Sr₂Hg₄CdIn in #166
functional: vdW-DF-cx
formation energy: -0.50 eV per atom

ErGdAl₆ in #160
functional: PBE+U
formation energy: -0.41 eV per atom

TiSi3O8 in C2
functional: DFT (PBE)
remark: doubtful: it includes the strain energy of another functional's geometry
formation energy: -2.82 eV per atom

In₆N₅P in #8
functional: r2SCAN+D3(BJ)
remark: doubtful: it includes the strain energy of another functional's geometry
formation energy: -0.08 eV per atom

Li₂MgSb in #123
functional: PET-OMAD-S (machine-learned potential)
formation energy: -0.43 eV per atom

GaAs in P63/mmc
functional: rSCAN
formation energy: 0.00 eV per atom
observed: GaAs (cubic, F-43m): formation enthalpy = -72 kJ/mol, or -0.373 eV/atom

InGa₅As₅Sb in #156
functional: r2SCAN meta-GGA
formation energy: -0.36 eV per atom

Mg₂Cd₄S₃Te₃ in #156
functional: PET-OMat-S (machine-learned potential)
formation energy: -0.71 eV per atom

WSnS₄ in #187
functional: rev-vdW-DF2
remark: doubtful: it includes the strain energy of another functional's geometry
formation energy: -0.49 eV per atom

TlGaSb₂ in #123
functional: PET-OMat-S (machine-learned potential)
remark: doubtful: it relaxed to a cell whose proportions differ from the given one's by over 8%
formation energy: 0.11 eV per atom

Cu₂C in #58
functional: DFT (PBEsol)
formation energy: 0.89 eV per atom

LaZn3Si2 in P6/mmm
functional: DFT (PBE)
formation energy: -0.18 eV per atom

CsRbSnI₆ in #216
functional: rSCAN
remark: doubtful: it includes the strain energy of another functional's geometry
formation energy: -1.18 eV per atom

CoZn₂O₃ in #36, spin-polarized, FM
functional: revTPSS
remark: doubtful: it includes the strain energy of another functional's geometry
formation energy: -1.12 eV per atom

Ta₂Nb₃N₅ in #38
functional: PET-OMAD-S (machine-learned potential)
formation energy: -1.36 eV per atom

HfTi3Si4 in Pmm2
functional: DFT (PBEsol)
formation energy: -0.59 eV per atom

MoPtSi in F-43m
functional: DFT (PBE)
formation energy: 0.06 eV per atom

Cs₂LiGaI₆ in #123
functional: DFT (PBEsol)
formation energy: -1.17 eV per atom

Sn₃GeS₄ in #8
functional: r2SCAN meta-GGA
remark: doubtful: it includes the strain energy of another functional's geometry
formation energy: -0.38 eV per atom

Zn₃Pb₅O₈ in #44
functional: SevenNet-0 (machine-learned potential)
remark: doubtful: it relaxed to a cell whose proportions differ from the given one's by over 8%
formation energy: -1.14 eV per atom

SnCdSeTe in #6
functional: PET-OMAD-S (machine-learned potential)
remark: doubtful: it includes the strain energy of another functional's geometry
formation energy: -0.35 eV per atom

TiTaC in #160
functional: SevenNet-0 (machine-learned potential)
formation energy: -0.70 eV per atom

TiCrNi₂B₂ in #189
functional: DFT (PBE)
formation energy: -0.48 eV per atom

ZnIn₂Se₄ in #40
functional: DFT (PBEsol)
formation energy: -0.55 eV per atom

SrCoPO₂ in #123
functional: revPBE
remark: doubtful: it includes the strain energy of another functional's geometry
formation energy: -0.63 eV per atom

HfTaC₂ in #166
functional: DFT-LDA
remark: doubtful: it includes the strain energy of another functional's geometry
formation energy: -0.88 eV per atom

B₄AlNAs₄ in #160
functional: r2SCAN meta-GGA
formation energy: -0.33 eV per atom

Ti₆PtPd in #123
functional: DFT (PBE)
formation energy: -0.35 eV per atom

SnGeSi₂O₈ in #12
functional: DFT-LDA
remark: doubtful: it includes the strain energy of another functional's geometry
formation energy: -2.47 eV per atom

ZrPtSe₂Te₂ in #10
functional: PET-OMAD-S (machine-learned potential)
remark: doubtful: it includes the strain energy of another functional's geometry
formation energy: -0.66 eV per atom

BaFe₂S₃ in #63
functional: DFT (PBEsol)
formation energy: -1.15 eV per atom

PdPtSi2 in Pmc21
functional: RPBE
remark: doubtful: it includes the strain energy of another functional's geometry
formation energy: -0.56 eV per atom